Within rev-vdW-DF2, a 2D slab of tungsten(IV) selenide (WSe<sub>2</sub>) is found to have an ionization potential (IP) of 5.3 eV.
A sheet of InSbSe2Te (two layers, turned 180°, Te over Se) was studied in PBE+D4+SOC (remark: doubtful), where its ionization potential (IP) equals 5.6 eV.
Within HSE06@PBE, a 2D slab of MoSeTe (parallel bilayer, Te-on-Mo stacking) (remark: doubtful) is found to have an ionization potential (IP) of 5.6 eV.
Within LDA, a 2D slab of stannic sulfide (SnS<sub>2</sub>) (untwisted bilayer, S over a subsurface S site of the other layer) is found to have an ionization potential (IP) of 6.8 eV.